Task: estimate the r²SCAN result for trigonal Li7Ag2 [P-31m, no. 162].
Answer: N(E) within ~0.2 eV of E_F 0.333 states/eV per atom

Task: estimate the GGA-PBEsol result for orthorhombic AuIn2 [Pnma, no. 62] (-1.6% biaxial strain in the (100) plane).
Answer: theoretical E_gap 0.00 eV
Experimentally, unstrained AuIn2 (Fm-3m) has a band gap of 0 eV (a metal, no gap).

Q: What does r²SCAN give for orthorhombic Ir2Rh4Al3Ga3 [Pmmm, no. 47] (+2.4% uniaxial strain along [100]) (remark: doubtful: the average over energy may be far from the value at the Fermi level itself, and can even change the other way)?
A: The N(E) within ~0.4 eV of E_F is 0.314 states/eV per atom.

Q: What does r²SCAN give for SrZrTeO6 [P312]?
A: The reciprocal of the direction-averaged inverse hole effective mass is 5.276 mₑ, the Hill shear modulus is 44.64 GPa, the VRH-averaged elastic modulus E is 115.9 GPa, the c11 is 220.6 GPa and the c12 is 113.5 GPa.

Task: estimate the MACE-MPA-0 (machine-learned potential) result for tetragonal MnPd2PtNi4 [P4/mmm, no. 123].
Answer: compression modulus 177 GPa

Q: What does r²SCAN give for Nb3Ru2Mo4 [P-3m1]?
A: The theoretical density is 10.06 g/cm^3, the mean nearest-neighbor separation is 2.716 Å, the lattice constant a is 4.487 Å, the c is 8.185 Å and the mean distance between the ruthenium site and the 14 closest atoms is 2.922 Å.

Task: estimate the OFR2 result for hexagonal RbTiBr3 [P6_3/mmc, no. 194] (-2.4% biaxial strain in the (11-20) plane) (remark: doubtful).
Answer: spin polarisation in the vicinity of the Fermi level 76.28 %

Q: What does r²SCAN give for In2TeSe [Fmmm] (-1.5% biaxial strain in the (010) plane)?
A: The longest center-to-vertex distance in the Se coordination polyhedron is 2.622 Å and the out-of-plane strain ε_⊥ for the (010) orientation is 1.131 %.

Task: estimate the OFR2 result for orthorhombic CdSr2RhO5 [Immm, no. 71].
Answer: N(E) within ~0.2 eV of E_F 0.306 states/eV per atom

Task: estimate the LAK result for tetragonal Sc5RhPd4 [P4/mmm, no. 123].
Answer: N(E) within ~0.2 eV of E_F 0.543 states/eV per atom

Q: What does r²SCAN give for Cs2TaI6 [P-3m1]?
A: The E_form is -1.24 eV per atom.

Q: What does HSE give for monoclinic Fe13Co2 [C2/m, no. 12] (remark: doubtful: it includes the strain energy of another functional's geometry)?
A: The E_form is -0.09 eV per atom.

Q: What does HSE give for beta-cristobalite SiO2 [I-42d]?
A: The theoretical E_gap is 7.59 eV.
In the lab, SiO2 (phase not stated) shows a band gap of 9.0 eV (indirect).

Q: What does r2SCAN+D3(BJ) give for trigonal VPtSe2Te2 [P3m1, no. 156]?
A: The magnetization M is 0.25 Bohr magnetons per atom.

Q: What does GGA-PBEsol give for Hf2ZrSiC4 [P3m1] (P3m1 order with 40% unlike pairs)?
A: The theoretical E_gap is 0.92 eV.

Task: estimate the LDA (VWN) result for cubic MnFe2Al [F-43m, no. 216] (remark: not the ground state).
Answer: N(E) within ~0.2 eV of E_F 1.076 states/eV per atom, ⟨v_F⟩ 1.849 10⁵ m/s, spin polarisation in the vicinity of the Fermi level -47.48 % and largest on-site spin moment 2.577 μ_B